Task: estimate the DD-r2SCAN result for S on Si's site in diamond cubic Si (space group Fd-3m) (in its lowest form at each charge).
Answer: V_rel (q = +2, EF = VBM) 0.1 Å^3, Ω_rel for q = +2 with EF at the conduction-band minimum -5.3 Å^3, ∂E^f/∂ε_biax, (001) plane, tensile ε > 0, q = +2, EF = VBM -1 meV/% and first derivative of the defect formation energy with respect to tensile strain, [110] uniaxial stress, q = +2, Fermi level pinned at the top of the valence band 0 meV/%

Task: estimate the HSE06 result for the C_N-Ge_Al associate in Al1 N1 (most favourable atomic arrangement for each defect charge) (remark: not checked against measurements).
Answer: relaxation volume ΔV_rel of the 0 charge state 4.1 Å^3, slope of the defect formation energy versus biaxial strain in the (001) plane (tensile positive) for charge state 0 -69 meV/%, strain sensitivity of the defect formation energy under [100] uniaxial tensile stress, signed minimum over orientations (q = 0) -25 meV/% and strain sensitivity of the defect formation energy under [100] uniaxial tensile stress, signed maximum over orientations (q = 0) -23 meV/%